Relaxed structures from a DFT study of the recoil ejection of F from the surface of amorphous HfO2 with 6.7 OH per nm², then modified (added HF: 0.8 per nm²)

They can include metastable forms, forms that only their symmetry keeps from distorting, and reference structures, such as a clean host or a free molecule. Many lattices were held, and may come from another functional. Learned potentials proposed many of the starting structures, and made any amorphous part.

A slab (1 F, 15 H, 28 Hf and 63 O atoms), relaxed in r2SCAN with the first 49 atoms held:
107
Lattice="11.0452 0 0 -0.3012 10.8186 0 0 0 27.4" pbc="T T F"
H 3.936 6.808 2
O 4.147 7.473 2.655
H 0.503 1.544 3.021
H 2.618 3.776 3.006
O 1.034 0.885 3.479
O 1.971 3.436 3.627
H 6.892 8.544 3.691
O 1.544 9.102 3.869
O 9.528 8.735 4.066
Hf 3.057 7.979 4.209
H 4.377 10.627 4.22
O 2.018 6.307 4.3
O 4.565 9.685 4.311
O 6.901 8.257 4.61
Hf -0.088 9.996 4.559
O 10.165 4.413 4.75
Hf 2.333 1.742 4.914
O 4.261 1.958 4.916
Hf 1.026 4.792 4.981
H 6.879 6.044 4.958
O 9.872 0.572 5.287
O 6.962 5.309 5.578
O 7.571 2.533 5.751
Hf 8.725 8.243 5.782
O 1.72 0.124 5.932
Hf 5.617 9.168 6.042
O 1.548 3.061 6.13
Hf 8.717 4.309 6.109
O 3.958 7.954 6.117
Hf 5.618 2.347 6.356
O 9.403 6.454 6.389
O 10.53 9.066 6.431
O 5.564 0.263 6.567
Hf 8.797 1.012 6.78
O 7.66 9.826 6.836
O 0.983 5.385 6.872
O 5.046 4.194 6.951
O 6.887 7.56 6.973
O 9.74 2.813 7.215
Hf 6.206 5.764 7.69
O 1.466 8.172 7.661
Hf 0.733 10.249 7.7
Hf -0.152 6.857 7.828
Hf 0.517 3.438 7.92
O 7.726 4.499 7.956
O 4.279 2.079 8.061
O 6.846 1.814 8.203
Hf 3.387 7.977 8.179
O 5.192 9.052 8.168
O 9.96 0.192 8.256
O 0.986 1.495 8.349
O 4.184 6.145 8.35
Hf 5.156 0.307 8.641
O 10.294 5.049 8.603
O 2.779 10.186 8.567
Hf 7.379 8.69 8.748
Hf 4.039 3.94 8.795
O 9.411 8.11 8.809
O 2.066 4.071 9.139
O 6.792 6.878 9.443
O 6.695 10.459 9.483
Hf 7.433 3.17 9.59
O 5.79 4.364 9.595
O 0.435 9.918 9.724
O 0.413 6.853 9.918
Hf 10.758 1.073 9.986
O -0.044 3.154 10.184
O 2.996 8.103 10.244
O 8.831 1.776 10.299
O 4.452 0.106 10.538
O 3.83 2.762 10.601
Hf 10.272 5.148 10.586
Hf 10.153 8.624 10.743
Hf 2.251 10.1 10.741
O 8.299 4.731 10.837
O 7.89 8.731 10.876
O 6.469 1.921 10.978
H 5.6 5.18 11.004
Hf 7.831 0.206 11.135
O 1.525 1.216 11.069
Hf 1.896 3.328 11.064
O 3.21 5.172 11.317
Hf 7.505 6.663 11.339
Hf 1.924 6.824 11.383
O 9.555 10.528 11.354
O 9.528 6.848 11.596
O 0.784 4.988 11.833
O 0.969 8.627 11.85
Hf 4.719 1.582 11.927
O 5.774 5.643 11.881
O 3.38 0.002 12.678
O 6.446 0.141 12.7
O 2.943 3.02 12.939
H 6.355 3.387 13.09
Hf 4.156 4.951 13.093
H 5.902 10.127 13.129
O 5.411 3.203 13.181
O 2.98 6.799 13.19
H 2.705 0.165 13.347
O 7.21 7.324 13.29
H 7.94 7.765 13.736
H 2.581 2.946 13.834
H 2.855 7.316 13.991
H 6.291 6.612 14.065
O 5.525 5.977 14.423
F 3.347 4.683 14.874
H 5.314 6.059 15.358
